DFT results

According to RPBE//rev-vdW-DF2, the reaction SiCl3OC(CH3)(CHC(CH3)(O))* → SiCl2OC(CH3)(CHC(CH3)(O))* + Cl* on Si-terminated CoSi2(111) has a transition-state energy relative to the gas-phase reactant of 1.88 eV.
At the RPBE//rev-vdW-DF2 level, the reaction AlH2(Me-amd)* → AlH(Me-amd)* + H* on Al/Ir-terminated IrAl(110) (Me-amd: N,N'-dimethylacetamidinate) shows a transition-state energy relative to the gas-phase reactant of -2.92 eV.
At the optB88-vdW//rev-vdW-DF2 level, the reaction Ru(C6H6)(chd)* → Ru(chd)* + C6H6* on Ru(0001) precovered with 7.5 O per nm² (1.59 nm² cell, chd: 1,3-cyclohexadiene) (remark: the same calculation in rev-vdW-DF2 missed its lab check on clean surfaces' barriers; any barrier to entering the layer is left out; DFT didn't follow the whole path; the saddle is mainly another motion than the bond's breaking) shows a transition-state energy relative to the gas-phase reactant of -0.28 eV.
At the RPBE//rev-vdW-DF2 level, the reaction Ir(EtCp)(cod)* → Ir(cod)* + (EtCp)* on Ir(111) precovered with 3.7 NH per nm² (1.61 nm² cell, cod: 1,5-cyclooctadiene) (remark: the search may have missed a lower arrangement of the layer; any barrier to entering the layer is left out; the saddle is mainly another motion than the bond's breaking) shows a transition-state energy relative to the gas-phase reactant of 2.35 eV.
At the RPBE//rev-vdW-DF2 level, the reaction AlF2I* → AlFI* + F* on Al/Ni-terminated NiAl(110) shows a transition-state energy relative to the gas-phase reactant of -0.53 eV.
At the RPBE//rev-vdW-DF2 level, SiCl<sub>3</sub>CH<sub>3</sub>_ads → SiCl<sub>2</sub>CH<sub>3</sub>_ads + Cl_ads on silicon-terminated tetragonal MoSi<sub>2</sub>(112) shows a transition-state energy relative to the gas-phase reactant of 1.21 eV.
According to RPBE//rev-vdW-DF2, the reaction Al(CH3CH(CH2)CH3)2(CH3)* → Al(CH3CH(CH2)CH3)2* + CH3* on Al-terminated Al3Ta(110) has a transition-state energy relative to the gas-phase reactant of 0.46 eV.
At the optB88-vdW//rev-vdW-DF2 level, the reaction SiClI3* → SiI3* + Cl* on Si-terminated tetragonal WSi2(112) (remark: the same calculation in rev-vdW-DF2 missed its lab check) shows a transition-state energy relative to the gas-phase reactant of -0.94 eV.
According to RPBE//rev-vdW-DF2, loss of one Cl atom from adsorbed SiCl<sub>3</sub>F to the surface, forming SiCl<sub>2</sub>F* and Cl*, on Si-terminated NbSi<sub>2</sub>(10-12) has a transition-state energy relative to the gas-phase reactant of 0.95 eV.
At the r²SCAN+rVV10//rev-vdW-DF2 level, SiI<sub>3</sub>N(C(CH<sub>3</sub>)(NCH(CH<sub>3</sub>)<sub>2</sub>))(CH(CH<sub>3</sub>)<sub>2</sub>)* dissociation to SiI<sub>3</sub>* + iPr-MeAMD* over the nickel-terminated (100) facet of δ-Ni<sub>2</sub>Si (lattice constants b < a < c) (iPr-amd: N,N'-diisopropylacetamidinate) (remark: the same calculation in rev-vdW-DF2 missed its lab check; the path may rise further; only an estimate, as no saddle converged; further bonds break past the saddle) shows a transition-state energy relative to the gas-phase reactant of -2.15 eV.
According to RPBE//rev-vdW-DF2, the reaction MoOBr4* → MoBr4* + O* on Mo(111) (remark: only an estimate, as no saddle converged; a reactant or product has no intact minimum) has a transition-state energy relative to the gas-phase reactant of -5.09 eV.
At the rev-vdW-DF2 level, the reaction Al(acac)(CH3)2* → Al(acac)(CH3)* + CH3* on Rh(111) (acac: acetylacetonate) (remark: this method missed its lab check) shows a transition-state energy relative to the gas-phase reactant of -2.17 eV.